AlN(10$\bar{1}$0):OH,H (one OH per top Al, one H per top N) + 8.6 HCl nm⁻², surface unit cell of 0.93 nm² by r2SCAN+rVV10 (remark: a rebuilt layer, which a real surface needn't reach; the starting surface has a lower form) -> mean Bader charge of surface Al bonded to 1 added Cl, after modification 2.51 e, post-modification average Al–N back-bond distance (unbroken bonds) at surface Al sites with 1 added Cl 1.873 angstrom